Crystal	System	Method	Remark	Ground-state Bader charge of Hf [e]	Q_Bader of Hf (final state, incl. core-hole charge) [e]	Difference between the highest and lowest initial-state Hf 4f7/2 shifts of like atoms [eV]
hydroxylated monoclinic HfO₂(-111) surface (2.3 terminal OH/nm², 2.3 bridging OH/nm²)	surface Hf atom (bonded to 6 O, and to N of the adsorbate; 1.8 Å below the adsorbate-free surface's top heavy atom; one of 2 alike) beside the adsorbed product of the step O-Hf(C5H5)(NMe2)2* + O3 → O-Hf(C5H5)(NMe2)(NMeCH2-OOOH)* (earlier: HfCp(NMe2)3 binds at O-H and loses NMe2 as HNMe2), surface coverage 0.76 nm⁻²	r2SCAN on r2SCAN+rVV10 geometries	the product may have lower forms	2.64	2.76	0.07